Calculated properties

Formula & Symmetry & Functional & Result \\
\hline
Sn$_{6}$NiSr$_{2}$ & P-3m1, No. 164 & DFT-r2SCAN & width of the hyperbolic frequency range 0.00 eV; mean imaginary dielectric constant ε₂ due to interband transitions at wavelengths of 800 to 2500 nm 47 \\
GaMn$_{4}$CuSe$_{8}$ & F-43m, No. 216 & DFT-r2SCAN & EFG tensor eigenvalue V$_{zz}$ for Cu 0.00 ×10²¹ V/m²; EFG tensor eigenvalue V$_{zz}$ for Mn 0.50 ×10²¹ V/m²; η$_{Q}$(Mn) 0.00; Mn quadrupolar coupling constant C$_{Q}$ (absolute value) 3.98 MHz; position of the highest-frequency peak in the manganese NQR spectrum 1.19 MHz; EFG tensor eigenvalue V$_{zz}$ for Ga 0.00 ×10²¹ V/m² \\